| formula | theory | remark | log10 of the forward rate constant in s⁻¹ (200 °C, per site at unit coverages) | log10 of the forward rate constant in s⁻¹ (300 °C, per site at unit coverages) | log10 of the forward rate constant in s⁻¹ (400 °C, per site at unit coverages) | log10 of the backward rate constant in s⁻¹ (300 °C, per site at unit coverages) |
|---|---|---|---|---|---|---|
| step SiH₄* + Cl* → SiH₃* + HCl* on NbSi₂(10-12) with Si termination | harmonic transition-state theory on optB88-vdW//rev-vdW-DF2 | the same calculation in rev-vdW-DF2 missed its lab check on barriers; only an estimate, as no saddle converged | -0.1 | 2.3 | 4.1 | 9.5 |